Simulation summary

Q: What does DD-r²SCAN give for a substitutional Sb impurity paired with a substitutional As impurity in silicon-I (total spin moment of 1 μB in the +1 charge state and 0 μB in the 0 charge state) (remark: it has rearranged away from the named sites; the pair isn't bound at some charges; such values missed their lab check)?
A: The Franck–Condon shift dFC in charge state +1, from the geometry of charge state 0 is 0.70 eV.